Calculated properties

With r2SCAN, we obtain for Ti3O (space group P6322) a computed VBM–CBM gap of 0.0 eV.

With r²SCAN+U, we obtain for MnScF6 (space group C2/c) a maximum spin polarization of the current over all directions of 0.0 %, a largest altermagnetic splitting between spin-up and spin-down bands of 0.00 eV, a mean altermagnetic band splitting of 0.000 eV and an E(lowest non-altermagnetic order) − E(lowest altermagnetic order) of -6.4 meV per magnetic atom.

With r²SCAN+U, we obtain for VO2 (space group I4/m) a highest magnetic moment on any atom of 0.80 μ_B, a μ0M of 0.32 T and an energy gain of the FM state over the most stable alternative spin configuration of 8 meV per magnetic atom.

With PBE, we obtain for GdWB3 (space group P21/m) a compression modulus of 205 GPa.